DFT results

1. InGaZnO4 in P2/m, W on In's site, Ga and Zn ordered in rows, charge +3, on the In site with 6 O at 2.15 to 2.21 Å: DFT (r2SCAN) (remark: such values missed their lab check) average change in oxygen 1s binding energy from its perfect-crystal value for 2 atoms 3.4 Å from the defect center (initial-state approximation) 0.85 eV